{"compound": "MgZn3Se3Te", "space_group": "P3m1", "system": "ε_biax = +1% in the (11-20) plane", "method": "HSE06 hybrid DFT", "unit cell dimension a [Å]": 4.178, "length of lattice vector c [Å]": 13.74, "mass density [g cm⁻³]": 4.719, "mean nearest-neighbor separation [Å]": 2.519, "smallest first-neighbour distance of selenium [Å]": 2.483, "longest Se–neighbour distance in the first coordination sphere [Å]": 2.609}